AsGaCl₆ [R3̄] by DFT (PBEsol) -> elastic constant C33 74.86 GPa, elastic constant C44 31.92 GPa, Poisson's ratio (Hill average) 0.214, longitudinal speed of sound in a polycrystal 4.383 km/s, transverse speed of sound in a polycrystal 2.644 km/s, elastic Debye temperature 309.9 K
MgTlO₆Cl [P312] by DFT (PBEsol) -> elastic constant C33 174.8 GPa, elastic constant C44 14.88 GPa, Poisson's ratio (Hill average) 0.369, longitudinal speed of sound in a polycrystal 5.115 km/s, transverse speed of sound in a polycrystal 2.332 km/s, elastic Debye temperature 352.3 K
Y5SiSe4 [I4/m] by DFT (PBEsol) -> elastic constant C33 218.0 GPa, elastic constant C44 30.47 GPa, Poisson's ratio (Hill average) 0.258, longitudinal speed of sound in a polycrystal 5.086 km/s, transverse speed of sound in a polycrystal 2.904 km/s, elastic Debye temperature 336.3 K
Sc2Pd9Ga [P4/mmm] by DFT (r2SCAN) -> elastic constant C33 204.2 GPa, elastic constant C44 86.09 GPa, Poisson's ratio (Hill average) 0.347, longitudinal speed of sound in a polycrystal 4.864 km/s, transverse speed of sound in a polycrystal 2.353 km/s, elastic Debye temperature 316.8 K
Nb3TaMo4 [P4/mmm] by DFT (r2SCAN) -> elastic constant C33 393.1 GPa, elastic constant C44 52.98 GPa, Poisson's ratio (Hill average) 0.348, longitudinal speed of sound in a polycrystal 5.619 km/s, transverse speed of sound in a polycrystal 2.715 km/s, elastic Debye temperature 355.6 K
V₂Ta₄C₃N₃ [P3m1] by DFT (r2SCAN) -> elastic constant C33 809.5 GPa, elastic constant C44 136.2 GPa, Poisson's ratio (Hill average) 0.262, longitudinal speed of sound in a polycrystal 6.840 km/s, transverse speed of sound in a polycrystal 3.887 km/s, elastic Debye temperature 589.1 K
Mg₆SnAl [P4/mmm] by DFT (LDA) -> elastic constant C33 91.60 GPa, Poisson's ratio (Hill average) 0.285, longitudinal speed of sound in a polycrystal 5.452 km/s, transverse speed of sound in a polycrystal 2.990 km/s, elastic Debye temperature 361.1 K
YCu2Al3 [P6/mmm] by DFT (PBEsol) -> elastic constant C33 220.1 GPa, elastic constant C44 83.43 GPa, Poisson's ratio (Hill average) 0.216, longitudinal speed of sound in a polycrystal 6.407 km/s, transverse speed of sound in a polycrystal 3.857 km/s, elastic Debye temperature 501.7 K
CoReAs₂ [P6₃/mmc] by DFT (r2SCAN) -> elastic constant C33 331.6 GPa, elastic constant C44 135.0 GPa, Poisson's ratio (Hill average) 0.367
InBi2Se4 [R-3m] by r2SCAN+rVV10 -> elastic constant C33 42.11 GPa, elastic constant C44 20.72 GPa, Poisson's ratio (Hill average) 0.340
Ir5InAl4 [P4/mmm] by DFT (r2SCAN) -> elastic constant C33 349.6 GPa, elastic constant C44 108.9 GPa, Poisson's ratio (Hill average) 0.289, longitudinal speed of sound in a polycrystal 5.261 km/s, transverse speed of sound in a polycrystal 2.867 km/s, elastic Debye temperature 394.0 K
AgPtAu₆ [I4/mmm] by DFT (PBEsol) -> elastic constant C33 201.3 GPa, elastic constant C44 48.75 GPa, Poisson's ratio (Hill average) 0.419, longitudinal speed of sound in a polycrystal 3.449 km/s, transverse speed of sound in a polycrystal 1.285 km/s, elastic Debye temperature 170.1 K
LuCu₃P₂ [P3̄m1] by DFT (r2SCAN) -> elastic constant C33 157.0 GPa, elastic constant C44 35.03 GPa, Poisson's ratio (Hill average) 0.382, longitudinal speed of sound in a polycrystal 4.499 km/s, transverse speed of sound in a polycrystal 1.964 km/s, elastic Debye temperature 271.2 K
Nb₅O₂ [I4/mmm] by r2SCAN+D3(BJ) -> elastic constant C33 402.7 GPa, elastic constant C44 48.71 GPa, Poisson's ratio (Hill average) 0.351
ZrSi₂ [P6₂22] by DFT (r2SCAN) -> elastic constant C33 365.4 GPa, elastic constant C44 87.24 GPa, Poisson's ratio (Hill average) 0.193, longitudinal speed of sound in a polycrystal 7.491 km/s, transverse speed of sound in a polycrystal 4.621 km/s, elastic Debye temperature 594.7 K; vs experiment: ZrSi2 (Cmcm): Poisson's ratio = 0.22, Debye temperature = 678 K
ordered SrZnGe₀.₅Sn₀.₅ [P6̄m2] by hybrid DFT (HSE06) -> elastic constant C33 56.29 GPa, elastic constant C44 31.26 GPa, Poisson's ratio (Hill average) 0.184, longitudinal speed of sound in a polycrystal 4.195 km/s, transverse speed of sound in a polycrystal 2.611 km/s, elastic Debye temperature 286.5 K
Mg3PtAu2 [P4/mmm] by DFT (r2SCAN) -> elastic constant C33 128.3 GPa, elastic constant C44 66.07 GPa, Poisson's ratio (Hill average) 0.337
H₄GeNCl₃ [R3] by rev-vdW-DF2 -> elastic constant C33 8.83 GPa, elastic constant C44 10.08 GPa, Poisson's ratio (Hill average) 0.246
InAl4N2As3 [I-4m2] by DFT (PBEsol) -> elastic constant C33 101.4 GPa, elastic constant C44 44.90 GPa, Poisson's ratio (Hill average) 0.341, Vickers hardness (empirical estimate) 5.129 GPa, longitudinal speed of sound in a polycrystal 5.594 km/s, transverse speed of sound in a polycrystal 2.749 km/s
CaSnS₂ [P4/nmm], starting structure Pmn2_1 by vdW-DF-cx -> elastic constant C33 135.1 GPa, elastic constant C44 18.15 GPa, energy relative to the P21/m structure 0.00 meV/atom, Poisson's ratio (Hill average) 0.261, longitudinal speed of sound in a polycrystal 5.125 km/s, transverse speed of sound in a polycrystal 2.914 km/s
ordered Mg₀.₄Cd₀.₆S₀.₆Te₀.₄ [R3m] by DFT (PBEsol) -> elastic constant C33 80.43 GPa, elastic constant C44 12.21 GPa, Poisson's ratio (Hill average) 0.358, longitudinal speed of sound in a polycrystal 3.936 km/s, transverse speed of sound in a polycrystal 1.851 km/s, elastic Debye temperature 205.2 K
InGaMgO₄ [R3m] by DFT (r2SCAN) -> elastic constant C33 253.1 GPa, elastic constant C44 75.14 GPa, Poisson's ratio (Hill average) 0.325, longitudinal speed of sound in a polycrystal 6.803 km/s, transverse speed of sound in a polycrystal 3.465 km/s, elastic Debye temperature 510.6 K
KB₂SbO₆ [R3̄] by DFT (r2SCAN) -> elastic constant C33 58.70 GPa, elastic constant C44 21.94 GPa, Poisson's ratio (Hill average) 0.252, longitudinal speed of sound in a polycrystal 5.690 km/s, transverse speed of sound in a polycrystal 3.277 km/s, elastic Debye temperature 466.1 K
Ni₂CuGa [P4/mmm] by DFT (PBEsol) -> elastic constant C33 244.2 GPa, elastic constant C44 127.5 GPa, Poisson's ratio (Hill average) 0.309, longitudinal speed of sound in a polycrystal 5.734 km/s, transverse speed of sound in a polycrystal 3.017 km/s, elastic Debye temperature 448.4 K